Calculated properties

Cd4GeS6 (Cc)
functional: r²SCAN
theoretical density: 4.53 g/cc
signed distance to the hull of all other phases (positive above): 1 meV/atom
atomisation energy per atom: 3.05 eV/atom
lab value: density 4.57 g/cm³ (monoclinic)

GaSiTe (R3̄m)
functional: r2SCAN+D4
lowest optical phonon frequency at Γ: 43 cm-1
ω_max(Γ) with LO–TO splitting: 464 cm-1
highest principal value of the static permittivity tensor ε(0): 11.91

calcium metasilicate (Pbca)
functional: HSE
calculated Eg^dir: 6.56 eV

Ga₂BP₃O₁₂ (P6₃/m)
functional: r2SCANh
volume: 11 Å3/atom

Cu₂BeGeSe₄ (I4̄2m)
functional: HSE
volume: 20 Å3/atom

TmMn₂O₅ (Pbam), gap: HSE06, wavelength: 193, period: 100, width: 30, height: 100
functional: r2SCAN with the gap of HSE06, with independent particles
film RI at 193 nm: 2.27
thin-film extinction coefficient (k) at λ = 193 nm: 1.26

ScTeS (Cmcm), temperature: 300, mass of: S, mass: 127.6
functional: Boltzmann equation in r2SCAN+rVV10, with S's mass set to 127.6
remark: without scattering by electrons; metallic, and in good metals electrons carry most of the heat; the lattice part leaves out scattering by electrons, so may be too high
average lattice thermal conductivity at 300 K (BTE, r2SCAN) with the atomic mass of one element changed: 6.38 W m⁻¹ K⁻¹
lattice thermal conductivity along the most conductive direction at 300 K (BTE, r2SCAN, atomic mass of one element changed): 8.80 W m⁻¹ K⁻¹
lattice thermal conductivity along the least conductive direction at 300 K (BTE, r2SCAN, one element's atomic mass modified): 2.35 W m⁻¹ K⁻¹
κL,max/κL,min at 300 K (r²SCAN, BTE, mass of one element modified): 3.75
isotopically pure average lattice thermal conductivity at 300 K (r2SCAN, BTE, one element's mass changed): 6.50 W m⁻¹ K⁻¹
lattice thermal conductivity along the a axis at 300 K from the Boltzmann transport equation in r2SCAN with the atomic mass of one element changed: 8.01 W m⁻¹ K⁻¹

Er2GeO5 (P21/c)
functional: r²SCAN
theoretical density: 7.75 g/cc
signed distance to the hull of all other phases (positive above): 4 meV/atom
lab value: Er2GeO5 (phase not stated): density 7.28 g/cm³

Hf7N8 (P-1)
functional: r²SCAN
enthalpy of formation: -1.9 eV/atom

V3Te4 (C2/m)
functional: r2SCAN+rVV10
remark: the magnetic order is undecided
site magnetic moment (max.): 2.15 Bohr magnetons
net magnetization: 0.00 T
magnitude of the spin polarization at the Fermi level: 0.00 %
ferromagnetic stabilization energy relative to the lowest competing magnetic order: -3 meV per magnetic atom

Pr₂InN (Cmcm)
functional: r2SCAN, with independent particles
thin-film extinction coefficient (k) at λ = 193 nm: 1.60
film RI at 193 nm: 1.30

Tb2FeCo2 (Cmce)
functional: r²SCAN
compression modulus: 88 GPa